Computed values

hexagonal Nd2Zn3P4 (P63/mmc, hexagonal) by r2SCAN meta-GGA → ΔHf -0.96 eV per atom
tetragonal NiZrVN2 (I4mm, tetragonal) by r2SCAN meta-GGA → ρ 6.86 g/cm3, E_hull (compound itself excluded from the hull) 180 meV per atom, energy of cohesion 6.06 eV per atom, total density of states (TDOS) at EF 0.49 per eV per atom
CsCaI3 (P63/mmc) by G₀W₀@r2SCAN (with r2SCAN's spin-orbit coupling added) → calculated direct QP gap (G₀W₀+SOC) 5.81 eV, calculated energy difference between the lowest direct and fundamental quasiparticle gaps (G₀W₀ including spin–orbit coupling) 0.00 eV
rhombohedral KSnBr3 (R-3, rhombohedral) by r2SCAN+rVV10 → calculated min. direct gap 3.30 eV
Na2HfF6 (C2/c) by r2SCAN meta-GGA → ε∞ 2.17, lowest zone-center optical phonon frequency -23 cm^-1, highest phonon frequency at Γ with the non-analytical term correction 567 cm^-1
monoclinic Rb2BiCl3F2 (P21/m, monoclinic) by r2SCAN+rVV10 → volume per atom 24.9 A^3/atom
rock-salt RbH by a calculation of effective masses (r2SCAN on HSE06's structure, without spin-orbit coupling) → average effective mass of holes with the r²SCAN functional 1.13 m_e, m*_DOS,e 1.29 m_e, electron effective mass in the lightest direction 0.50 m_e, heaviest principal electron mass 0.50 m_e, interband spacing to the next-higher band at the electron band edge 3.51 eV, valence-band DOS effective mass 3.45 m_e
cubic TiWTc2 (Fm-3m, cubic) by r2SCAN meta-GGA → ρph(300 K) along the best-conducting direction (r2SCAN) 7.73 uOhm cm, resistivity ratio of the least conductive to the most conductive direction at the r2SCAN level 1, electrical resistivity due to phonon scattering at 77 K, calculated with Ziman's formula and the r2SCAN functional 0.82 uOhm cm, temperature coefficient of resistivity (TCR) due to electron-phonon scattering at room temperature, calculated with r2SCAN 0.388 % per K, Drude scattering time τ at room temperature 34.2 fs, r2SCAN plasma frequency 4.30 eV